Simulation summary

| compound | space group | case | functional | result |
|---|---|---|---|---|
| ZrGe (zirconium monogermanide) | Pnma | - | r²SCAN | r2SCAN resistivity of a square wire of width 8 nm at 300 K, including any spin-orbit correction 71.5 uOhm cm; Drude relaxation time at 300 K (r2SCAN, with any spin-orbit correction) 32.4 fs; Ziman resistivity ρ_e-ph at T = 77 K (r²SCAN plus SOC correction, if any) 3.65 uOhm cm; unscreened free-carrier plasma energy (r2SCAN meta-GGA, any SOC correction included) 2.37 eV; temperature coefficient of the phonon-limited resistivity at 300 K (r2SCAN, with any spin-orbit correction) 0.370 % per K; resistivity anisotropy ρ_max/ρ_min (r2SCAN, with any spin-orbit correction) 1.14 |
| Nb4As3Se | P-6m2 | spin-orbit: if heavy | r²SCAN | r2SCAN resistivity of a square wire of width 8 nm at 300 K, including any spin-orbit correction 31.7 uOhm cm |
| Fe4AlSi3 | P4/mmm | spin-orbit: if heavy | r²SCAN | r2SCAN resistivity of a square wire of width 8 nm at 300 K, including any spin-orbit correction 16.6 uOhm cm |
| Sc3As2S | P6_3/mmc | spin-orbit: if heavy | r²SCAN | r2SCAN resistivity of a square wire of width 8 nm at 300 K, including any spin-orbit correction 35.3 uOhm cm |
| TiSiS | P4/nmm | spin-orbit: if heavy | r²SCAN | r2SCAN resistivity of a square wire of width 8 nm at 300 K, including any spin-orbit correction 53.2 uOhm cm |
| LaZn3Si | I4mm | spin-orbit: if heavy | r²SCAN | r2SCAN resistivity of a square wire of width 8 nm at 300 K, including any spin-orbit correction 42.9 uOhm cm |
| SrAg2Si2 | I4/mmm | spin-orbit: if heavy | r²SCAN | r2SCAN resistivity of a square wire of width 8 nm at 300 K, including any spin-orbit correction 21.8 uOhm cm |
| V8O | P4_2/mnm | - | r²SCAN | r2SCAN resistivity of a square wire of width 8 nm at 300 K, including any spin-orbit correction 30.5 uOhm cm; Drude relaxation time at 300 K (r2SCAN, with any spin-orbit correction) 9.4 fs; Ziman resistivity ρ_e-ph at T = 77 K (r²SCAN plus SOC correction, if any) 3.73 uOhm cm; unscreened free-carrier plasma energy (r2SCAN meta-GGA, any SOC correction included) 3.59 eV; phonon-limited temperature coefficient of resistivity α (300 K) 0.397 % per K; resistivity anisotropy ρ_max/ρ_min (r2SCAN, with any spin-orbit correction) 2.44 |
| LiCu2Al | Fm-3m | spin-orbit: if heavy | r²SCAN | r2SCAN resistivity of a square wire of width 8 nm at 300 K, including any spin-orbit correction 12.5 uOhm cm |
| Y5SeS4 | I4/m | spin-orbit: if heavy | r²SCAN | r2SCAN resistivity of a square wire of width 8 nm at 300 K, including any spin-orbit correction 40.1 uOhm cm |
| Ti4GaC3 MAX phase | - | spin-orbit: if heavy | r²SCAN | r2SCAN resistivity of a square wire of width 8 nm at 300 K, including any spin-orbit correction 30.2 uOhm cm |
| Sr6Ca2YO9 | P-3m1 | - | r²SCAN | r2SCAN resistivity of a square wire of width 8 nm at 300 K, including any spin-orbit correction 123.0 uOhm cm; Drude relaxation time at 300 K (r2SCAN, with any spin-orbit correction) 9.4 fs; Ziman resistivity ρ_e-ph at T = 77 K (r²SCAN plus SOC correction, if any) 11.51 uOhm cm; unscreened free-carrier plasma energy (r2SCAN meta-GGA, any SOC correction included) 2.01 eV; phonon-limited temperature coefficient of resistivity α (300 K) 0.406 % per K; resistivity anisotropy ρ_max/ρ_min (r2SCAN, with any spin-orbit correction) 10.98 |
| ZrBeSi | P63/mmc | spin-orbit: if heavy | r²SCAN | r2SCAN resistivity of a square wire of width 8 nm at 300 K, including any spin-orbit correction 58.5 uOhm cm |
| CaY2Se3 | P-3m1 | - | r²SCAN | r2SCAN resistivity of a square wire of width 8 nm at 300 K, including any spin-orbit correction 72.9 uOhm cm; Drude relaxation time at 300 K (r2SCAN, with any spin-orbit correction) 7.1 fs; resistivity due to phonon scattering at 77 K, calculated with Ziman's formula 13.90 uOhm cm; unscreened free-carrier plasma energy (r2SCAN meta-GGA, any SOC correction included) 3.10 eV; temperature coefficient of the phonon-limited resistivity at 300 K (r2SCAN, with any spin-orbit correction) 0.349 % per K; resistivity anisotropy ρ_max/ρ_min (r2SCAN, with any spin-orbit correction) 6.29 |
| Sc5Ti3N8 | R-3m | - | r²SCAN | r2SCAN resistivity of a square wire of width 8 nm at 300 K, including any spin-orbit correction 31.9 uOhm cm; Drude relaxation time at 300 K (r2SCAN, with any spin-orbit correction) 11.2 fs; Ziman resistivity ρ_e-ph at T = 77 K (r²SCAN plus SOC correction, if any) 0.78 uOhm cm; unscreened free-carrier plasma energy (r2SCAN meta-GGA, any SOC correction included) 5.25 eV; temperature coefficient of the phonon-limited resistivity at 300 K (r2SCAN, with any spin-orbit correction) 0.491 % per K; resistivity anisotropy ρ_max/ρ_min (r2SCAN, with any spin-orbit correction) 1.03 |
| Mg2NiCuGeP | Pmm2 | spin-orbit: if heavy | r²SCAN | r2SCAN resistivity of a square wire of width 8 nm at 300 K, including any spin-orbit correction 28.6 uOhm cm |
| Na4Ag3Al10Si4 | I4/mmm | spin-orbit: if heavy | r²SCAN | r2SCAN resistivity of a square wire of width 8 nm at 300 K, including any spin-orbit correction 29.2 uOhm cm |
| Y2CoAl8 | P4/mmm | spin-orbit: if heavy | r²SCAN | r2SCAN resistivity of a square wire of width 8 nm at 300 K, including any spin-orbit correction 21.9 uOhm cm |
| TiMoSi4 | F222 | spin-orbit: if heavy | r²SCAN | r2SCAN resistivity of a square wire of width 8 nm at 300 K, including any spin-orbit correction 41.6 uOhm cm |
| Zr2NbCdB4 | P-6m2 | spin-orbit: if heavy | r²SCAN | r2SCAN resistivity of a square wire of width 8 nm at 300 K, including any spin-orbit correction 21.3 uOhm cm |
| Mg2AlB4O | R-3m | spin-orbit: if heavy | r²SCAN | r2SCAN resistivity of a square wire of width 8 nm at 300 K, including any spin-orbit correction 9.9 uOhm cm |
| Li5B6C6 | P-31m | spin-orbit: if heavy | r²SCAN | r2SCAN resistivity of a square wire of width 8 nm at 300 K, including any spin-orbit correction 36.7 uOhm cm |
| RuRh3In4 | Cmmm | - | r²SCAN | r2SCAN resistivity of a square wire of width 8 nm at 300 K, including any spin-orbit correction 37.1 uOhm cm; Drude scattering time τ at 300 K 65.3 fs; Ziman resistivity ρ_e-ph at T = 77 K (r²SCAN plus SOC correction, if any) 0.73 uOhm cm; ħω_p (r²SCAN) 4.12 eV; temperature coefficient of the phonon-limited resistivity at 300 K (r2SCAN, with any spin-orbit correction) 0.357 % per K; resistivity anisotropy ρ_max/ρ_min (r2SCAN, with any spin-orbit correction) 1.25 |
| Ti3B4N | R-3m | spin-orbit: if heavy | r²SCAN | r2SCAN resistivity of a square wire of width 8 nm at 300 K, including any spin-orbit correction 31.7 uOhm cm |
| ScZrRu2 | Fm-3m | spin-orbit: if heavy | r²SCAN | r2SCAN resistivity of a square wire of width 8 nm at 300 K, including any spin-orbit correction 17.4 uOhm cm |
| MgZr2H6 | R-3m | spin-orbit: if heavy | r²SCAN | r2SCAN resistivity of a square wire of width 8 nm at 300 K, including any spin-orbit correction 20.6 uOhm cm |
| niccolite (nickel arsenide) | - | spin-orbit: if heavy | r²SCAN | r2SCAN resistivity of a square wire of width 8 nm at 300 K, including any spin-orbit correction 25.9 uOhm cm |
| Ni3ZnAl2 | P-3m1 | spin-orbit: if heavy | r²SCAN | r2SCAN resistivity of a square wire of width 8 nm at 300 K, including any spin-orbit correction 14.9 uOhm cm |
| Sc2AsS | R-3m | spin-orbit: if heavy | r²SCAN | r2SCAN resistivity of a square wire of width 8 nm at 300 K, including any spin-orbit correction 37.0 uOhm cm |
| K3O | R-3c | spin-orbit: if heavy | r²SCAN | r2SCAN resistivity of a square wire of width 8 nm at 300 K, including any spin-orbit correction 60.3 uOhm cm |
| Mg3Al2B8O | R-3m | spin-orbit: if heavy | r²SCAN | r2SCAN resistivity of a square wire of width 8 nm at 300 K, including any spin-orbit correction 9.8 uOhm cm |
| LiCaZn12 | Fm-3c | spin-orbit: if heavy | r²SCAN | r2SCAN resistivity of a square wire of width 8 nm at 300 K, including any spin-orbit correction 62.1 uOhm cm |